First-principles data

CaGaO(BO3) in Ccc2, O vacancy, site 8d at 0.15 0.37 0.73
functional: r²SCAN with HSE06 band edges
remark: further charges may be stable
transition level above valence band (+2/0): 3.25 eV
transition level below conduction band (+2/0): 2.61 eV

AgCuIn2S4 in I-42m, Ho on Ag's site
functional: r²SCAN with HSE06 band edges
remark: further charges may be stable; 4f levels left out
transition level above valence band (+2/+1): 1.02 eV
transition level below conduction band (+2/+1): 0.06 eV
transition level above valence band (+1/0): 1.07 eV
transition level below conduction band (+1/0): 0.01 eV